cubic Si (silicon) in Fd-3m, Si-site Fe impurity at the 90-degree Shockley partial dislocation, Burgers vector 1/6⟨112⟩, line along ⟨110⟩, glide plane (111), core structure: glide set, with the double-period reconstruction, one defect per 15.4 Å of line | r²SCAN (remark: this method missed its lab check) | binding energy to the dislocation (positive if they attract, Fermi level 0.07 eV above the valence band): 0.97 eV | binding energy to the dislocation (positive if they attract, Fermi level 0.59 eV above the valence band): 0.95 eV
hexagonal SiC (silicon carbide) in P63mc, B_C at a 30° C-core Shockley partial on the (0001) basal plane, 4H polytype, Burgers vector 1/3⟨1-100⟩, line along ⟨11-20⟩, glide plane (0001), core structure: glide set, with its core atoms paired along the line, one defect per 12.3 Å of line | r²SCAN (remark: this method missed its lab check in Si) | binding energy to the dislocation (positive if they attract, charge -1): 0.89 eV | binding energy to the dislocation (positive if they attract, charge +1): 1.89 eV | binding energy to the dislocation (positive if they attract, charge 0): 1.46 eV
cubic Mo (molybdenum) in Im-3m, Sb_Mo at the 1/2⟨111⟩ edge dislocation, Burgers vector 1/2⟨111⟩, line along ⟨112⟩, glide plane (110), one defect per 7.7 Å of line | RPBE on PBEsol geometries (remark: the same calculation in r2SCAN missed its lab check in other metals) | binding energy to the dislocation (positive if they attract): 1.21 eV
cubic GaAs (gallium arsenide) in F-43m, substitutional N on the As site at the As core of a Lomer dislocation, Burgers vector 1/2⟨110⟩, line along ⟨110⟩, glide plane (001), core structure: 5/7 ring, one defect per 16.0 Å of line | r²SCAN (remark: this method missed its lab check in Si; the crystal between the cell's cores is strongly sheared) | binding energy to the dislocation (positive if they attract, Fermi level 0.24 eV above the valence band): 1.75 eV | binding energy to the dislocation (positive if they attract, Fermi level 0.37 eV above the valence band): 1.75 eV
hexagonal GaN (gallium nitride) in P63mc, interstitial hydrogen at an a-type threading edge dislocation (TED), Burgers vector 1/3⟨11-20⟩, line along [0001], glide plane (1-100), core structure: 5/7 ring, one defect per 10.4 Å of line | r²SCAN (remark: this method missed its lab check in Si) | binding energy to the dislocation (positive if they attract, Fermi level 51% of the way up the gap, charge 0 at the core and +1 in the bulk): 2.68 eV | binding energy to the dislocation (positive if they attract, charge +1): 2.45 eV | binding energy to the dislocation (positive if they attract, charge -1): 4.34 eV
cubic Ir (iridium) in Fm-3m, substitutional Cu on the Ir site at the 1/2⟨110⟩ 60° dislocation, Burgers vector 1/2⟨110⟩, line along ⟨110⟩, glide plane (111), one defect per 8.1 Å of line | RPBE on PBEsol geometries (remark: the same calculation in r2SCAN missed its lab check in other metals) | binding energy to the dislocation (positive if they attract): 0.51 eV
W in Im-3m, Os on W's site at the 1/2⟨111⟩ screw dislocation, Burgers vector 1/2⟨111⟩, line along ⟨111⟩, one defect per 8.2 Å of line | PBEsol (remark: the same calculation in r2SCAN missed its lab check) | binding energy to the dislocation (positive if they attract): 0.66 eV
cubic Rh (rhodium metal) in Fm-3m, Rh_i at the pure edge dislocation, b = (1/2)⟨110⟩,, Burgers vector 1/2⟨110⟩, line along ⟨112⟩, glide plane (111), one defect per 9.3 Å of line | RPBE on PBEsol geometries (remark: the same calculation in r2SCAN missed its lab check in other metals; may not be converged with the cell's size) | binding energy to the dislocation (positive if they attract): 3.77 eV
Ru in P63/mmc, Sn on Ru's site at the prismatic ⟨a⟩ edge dislocation, Burgers vector 1/3⟨11-20⟩, line along [0001], glide plane (1-100), one defect per 8.5 Å of line | PBEsol (remark: the same calculation in r2SCAN missed its lab check in other metals) | binding energy to the dislocation (positive if they attract): 1.99 eV
cubic Ge (germanium) in Fd-3m, 90° Shockley partial dislocation with an O interstitial, Burgers vector 1/6⟨112⟩, line along ⟨110⟩, glide plane (111), core structure: glide set, with the double-period reconstruction, one defect per 16.1 Å of line | HSE06 on r2SCAN geometries (remark: the same calculation in r2SCAN missed its lab check in Si; an electronic state is unsure) | binding energy to the dislocation (positive if they attract, Fermi level 0.04 eV above the valence band): 0.98 eV | binding energy to the dislocation (positive if they attract, Fermi level 0.61 eV above the valence band): 0.98 eV
cubic Cu (copper) in Fm-3m, Co_Cu at the 1/2⟨110⟩ edge dislocation, Burgers vector 1/2⟨110⟩, line along ⟨112⟩, glide plane (111), one defect per 8.7 Å of line | r2SCAN on PBEsol geometries (remark: this method missed its lab check; only the best place tried, as it's hardly bound or is repelled) | binding energy to the dislocation (positive if they attract): -0.10 eV